Simulation summary

the surface reaction N2O_ads → NO_ads + N_ads on Mo(110) with 2.9 × 10¹⁴ cm⁻² of preadsorbed (CH3)3CN (in-plane cell area 1.75 nm²) was studied in rev-vdW-DF2 (remark: this method missed its lab check on clean surfaces' barriers), where its activation energy of the reverse reaction from the separately adsorbed products equals 2.62 eV and its transition-state energy relative to the gas-phase reactant equals -2.38 eV.
Within PBE0-D3(BJ) on r2SCAN+rVV10 geometries, one CO2 molecule in amorphous phase of GeS2 (at the migration bottleneck of one glass model, centred 1.87 Å from the nearest atom before gas insertion, tightest contact 2.87 Å from guest O to host S) (remark: not checked against measurements; a learned potential made the glass) is found to have a bottleneck energy of the easiest permeation path through the glass, relative to the permeant in vacuum of 0.38 eV.
Within HSE06, a chromium-on-gallium substitution (Cr(Ga)) in zinc-blende gallium phosphide (charge 0, spin 3/2, about C3v symmetry, nucleus: P with 3 Ga at 2.35 Å and 1 Cr at 2.38 Å, 2.38 Å from the atom with the most spin) (remark: the isotropic part lacks core polarization) is found to have a smallest-magnitude principal value of the ³¹P hyperfine tensor of -7.00 MHz, a ³¹P hyperfine parameter A_yy (principal value of intermediate magnitude) of -12.1 MHz and a ³¹P HFC A_zz (principal value of largest magnitude) of -12.1 MHz.
Within binary-encounter-Bethe (BEB) theory on G0W0 levels//ωB97X-D3(BJ), gaseous SiH3(NsBu2) (name: (di-sec-butylamino)silane (DSBAS)) (remark: this method missed its lab check) is found to have a peak total electron-impact ionisation cross-section of 30.2 Å².